{"compound": "zinc tin gallium indium oxide glass (Sn/(Zn+Sn+Ga+In) = 0.31, Ga/(Zn+Sn+Ga+In) = 0.09, In/(Zn+Sn+Ga+In) = 0.05)", "method": "r2SCAN", "remark": "a learned potential made the glass", "static k value": 15.2}